Simulation summary

SiGe in R-3m, (11-20) surface, 3.9 Å film, hydrogen-capped | rSCAN (remark: doubtful: it includes the strain energy of another functional's geometry) | surface energy referenced to the bulk and molecular H2 0.200 J/m²